## MgY2Zn3 [P-3m1, #164], substitutional Sr on the Y site (site 3 of 3), 1-in-12 replacement
SOGGA results
average DOS within approximately ±0.4 eV of the Fermi level: 0.529 states/eV per atom

## Ti3Ru2Fe [P4/mmm], Mn substituting for Ru, 12.5% Mn
LDA results
remark: doubtful: the average over energy may be far from the value at the Fermi level itself, and can even change the other way
average DOS within approximately ±0.4 eV of the Fermi level: 0.421 states/eV per atom